scalar-relativistic r2SCAN run on single gas-phase pair of neutral B and Cd atoms, lowest electronic state found, unrestricted calculation finished: ⟨S^2⟩ at 0.4 Å separation = 0.76, ⟨S^2⟩ at 0.45 Å separation = 0.76, ⟨S^2⟩ at 0.5 Å separation = 3.75, ⟨S^2⟩ at 0.6 Å separation = 0.76, ⟨S^2⟩ at 0.7 Å separation = 0.76, ⟨S^2⟩ at 0.8 Å separation = 0.76
LAK on r2SCAN geometries run on amorphous InGaZnO4, H atom (of a hydroxyl; nearest O at 0.981 and 2.00 Å; its O has Ga at 1.90 Å (which has 4 O), In at 2.17 Å (5 O)) at interstitial H (charge +1; as a hydroxyl; nearest metals Ga at 2.5 Å, Ga at 2.6 Å, In at 2.6 Å, Ga at 2.9 Å and Zn at 3.1 Å) (remark: such values missed their lab check, which had only other elements; a learned potential made the glass) finished: ²H QCC (C_Q) = 0.246 MHz, η_Q = 0.13
r2SCAN meta-GGA run on ZnO (hexagonal, P63mc) with 6.25% Sr occupancy on the Zn site (2.6×10²¹ cm⁻³), ordered neutral dopants, r2SCAN lattice parameters of the pristine host, site symmetry 3m (remark: not checked against measurements) finished: interatomic distance from Sr averaged over its first nearest neighbors (1NN) = 2.272 Å, shortest nearest-neighbour bond length at the strontium atom = 2.255 Å, longest first-neighbour distance around the strontium atom = 2.322 Å, off-centre displacement of strontium = 0.18 Å, ⟨d_NN⟩ of the replaced atom in the pure host = 1.973 Å
DFT (PBEsol) run on amorphous SiO₂ with 4.1 OH/nm², band of the symmetric N-C stretch of CH3 bonded to N (mixed with the rock of CH3 bonded to N; one mode per cell) at the reacting site after the step O-H* + SiMe3(NMe2) → O-SiMe2(NMe2)* + CH4, 1.5 nm² per periodic cell (remark: not checked against measurements; one small patch, and a learned potential made the glass; the product may have lower forms) finished: integrated IR absorption intensity per cell, polarised along the surface normal = 7.4 km/mol
LAK on r2SCAN geometries run on a-In–Ga–Zn–O with cation ratio In:Ga:Zn = 1:1:4, O atom (bonded to 4 Zn; 3.90 Å from the defect) at interstitial H (charge -1; as H on metal; nearest metals Zn at 1.7 Å, Zn at 1.7 Å, In at 2.8 Å, Ga at 3.0 Å and Zn at 3.4 Å) (remark: such values missed their lab check; a learned potential made the glass; usually not the lowest form at this charge; the sign means little, as η is near 1) finished: oxygen-17 quadrupolar coupling C_Q = 3.27 MHz
PBE0-D3(BJ)//ωB97X-D3(BJ) run on gas-phase dissociative electron attachment e⁻ + PMe2(NEt2) → PMe2⁻ + NEt2 (remark: not checked against measurements) finished: E_th (thermochemical, 0 K) = 2.29 eV
r2SCAN+rVV10//rev-vdW-DF2 run on reaction of adsorbed Al(CH₃)₂ with adsorbed WOF₄ to form adsorbed Al(CH₃)₂F and WOF₃ on W(110) (remark: the same calculation in rev-vdW-DF2 missed its lab check; only an estimate, as no saddle converged) finished: activation barrier with respect to the separately adsorbed reactants = 0.04 eV
r2SCAN meta-GGA run on wz-Al₀.₇₅Sc₀.₂₅N with Si and compensating vacancies on 18.8% and 6.25% of the cation lattice sites, respectively, 0 GPa, Al₂₄Sc₁₂Si₉N₄₈ quasirandom supercell, single configuration (remark: the same calculation in r2SCAN+rVV10 missed its lab check) finished: k_t² = 19.0 %
r2SCAN with HSE06 band edges + a polaron self-interaction correction run on polar orthorhombic zirconia, Er_Zr center, under the most favourable growth conditions for the dopant, Δμ_Er = -8.12 eV and Δμ_Zr = -8.99 eV relative to the elemental phases (remark: the guest's 4f shell is frozen; not checked against measurements) finished: E_f(q = 0, E_F = E_VBM) = 1.80 eV
DFT-LDA run on monoclinic P21/c ZrO₂ co-doped with La (12.5%) and Ta (12.5%) on the cation sublattice, 0 GPa, Zr₂₄La₄Ta₄O₆₄ quasirandom supercell, single configuration (remark: not checked against measurements) finished: average high-frequency dielectric constant ε_∞ = 5.41
r2SCAN + SOC + Boltzmann transport with a constant mean free path run on fluorite-type PtAl2 (space group Fm-3m), r2SCAN structure (remark: not checked against measurements) finished: transverse orbital magnetoresistance Δρ/ρ at Bλ = 100 T nm (averaged over three axes) = 0.20 %, transverse orbital magnetoresistance Δρ/ρ at Bλ = 1000 T nm (averaged over three axes) = 12 %, orbital Δρ/ρ (B ∥ I, three-axis average, Bℓ = 100 T nm) = 0.14 %, orbital Δρ/ρ (B ∥ I, three-axis average, Bℓ = 1000 T nm) = 8.3 %
transition-state theory on HSE06-D3(BJ)//r2SCAN+rVV10 run on amorphous Al₂O₃ with 7.2 OH/nm², pentanenitrile adsorbed, in-plane cell area 1.11 nm², pressure of the gas 10 Pa (remark: not checked against measurements; one patch of a glass that a learned potential made; the slab has a lower form) finished: log10 of the equilibrium site occupancy (fraction of sites) by the intact molecule at 250 °C, neglecting reactions = -3.1
ωB97M-V//ωB97X-D3(BJ) run on gas-phase abstraction Ir(EtCp)(cod) + OH → Ir(cyclo[CH2CH2CHCHCH2CHCHCH])(EtCp) + H2O, cod: 1,5-cyclooctadiene (remark: this method missed its lab check on activation energies) finished: activation enthalpy ΔH‡ at 298 K for the doublet pathway from isolated reactants = -18.2 kJ mol⁻¹
CCSD(T)//ωB97X-D3(BJ) run on homogeneous gas reaction SiH₂Cl₂ + H → SiHCl₂ + H₂ (abstraction by H) finished: ΔH_rxn at 298 K = -48.5 kJ mol⁻¹
r2SCAN ΔSCF on HSE06 geometries run on SiO2 on Si(001) under 1.5% biaxial tension, O atom (bonded to 2 Si at 1.56 to 1.75 Å with an angle of 161°; 2.3 Å from the defect's centre; 4.9 Å into the amorphous SiO2 from the interface) at interstitial H (charge -1; 5.3 Å into the amorphous SiO2 from the interface) in a stack (remark: atoms' shifts narrowly missed their lab check; one small model of the interface) finished: oxygen 1s binding energy minus its average over the interior of the amorphous SiO₂ lacking the defect = -2.63 eV
detailed balance with unit sticking on rev-vdW-DF2 run on Al/Ir-terminated IrAl(110) with adsorbed Al(C₂H₅)₂Cl (remark: this method missed its lab check on binding energies) finished: log10 of the desorption rate constant in s⁻¹ at 200 °C = -2.8, log10 of the desorption rate constant in s⁻¹ at 300 °C = 1.0, log10 of the desorption rate constant in s⁻¹ at 400 °C = 3.6